Computed values

formula, system, theory, remark, harmonic vibrational frequency [cm^-1]
clean Si(001)-2×1, "band of the rock of CH3 bonded to Si (mixed with the twist of SiH2 bonded to C and Ge; the higher in wavenumber of 2 such; one mode per cell) at the reacting site after the step SiH3CH3(g) → SiH2CH3* + H* (at neighbouring atoms of two dimers in one row (bare Si and bare Ge)), 2.4 nm² cell", rev-vdW-DF2, the product may have lower forms, 864